First-principles data

formula & space group & system & theory & remark & result \\
\hline
intermetallic PtPdAuCd & P2/m & ε$_{biax}$ = -1.5% in the (001) plane & PW91 & - & DOS within ~0.2 eV of E$_{F}$ 0.465 states/eV per atom; average band velocity magnitude at E$_{F}$ 6.168 10⁵ m/s \\
ordered W$_{0.5}$Mo$_{0.5}$ & Cmme & 12 GPa & LDA & - & DOS within ~0.2 eV of E$_{F}$ 0.557 states/eV per atom; average band velocity magnitude at E$_{F}$ 7.590 10⁵ m/s \\
ReMo$_{2}$S$_{5}$Se & - & 2D sheet & PBE & doubtful & DOS within ~0.2 eV of E$_{F}$ 0.462 states/eV per atom \\
InBiO$_{2}$Se & I4mm & - & PBE+D4 & - & DOS within ~0.2 eV of E$_{F}$ 0.170 states/eV per atom \\
tungsten niobium oxide (WNbO$_{4}$) & Cmmm & - & PBE & - & DOS within ~0.2 eV of E$_{F}$ 0.502 states/eV per atom \\
intermetallic FeCo$_{3}$ & Pmm2 & - & TPSS & - & DOS within ~0.2 eV of E$_{F}$ 1.051 states/eV per atom; average band velocity magnitude at E$_{F}$ 2.344 10⁵ m/s; spin polarisation of the electronic states near the Fermi level -65.79 %; largest local magnetic moment (spin contribution) 2.431 μ_B \\
tin zinc telluride (SnZnTe$_{2}$) & R$\bar{3}$m & 2 GPa & RPBE & - & DOS within ~0.2 eV of E$_{F}$ 0.256 states/eV per atom; average band velocity magnitude at E$_{F}$ 6.676 10⁵ m/s \\
rock-salt SnP & Fm-3m & - & revTPSS & - & DOS within ~0.2 eV of E$_{F}$ 0.321 states/eV per atom; average band velocity magnitude at E$_{F}$ 13.86 10⁵ m/s \\
NbSSe & P-6m2 & - & MS2 & - & DOS within ~0.2 eV of E$_{F}$ 0.840 states/eV per atom \\
cubic perovskite lanthanum iron oxide & - & 6 GPa & LAK & - & DOS within ~0.2 eV of E$_{F}$ 0.230 states/eV per atom; spin polarisation of the electronic states near the Fermi level -18.98 % \\
rock-salt InN & Fm-3m & +2.4% biaxial strain in the (001) plane, other dimensions held & PW91 & doubtful & DOS within ~0.2 eV of E$_{F}$ 0.037 states/eV per atom \\
IrPtCuAl3 & P4mm & - & MS2 & - & DOS within ~0.2 eV of E$_{F}$ 0.309 states/eV per atom \\